According to r²SCAN with HSE06 band edges, TaSi3 on an amorphous Al2O3 substrate (remark: a learned potential made the glass; doubtful) has an EF − Ev at the interface of 4.22 eV.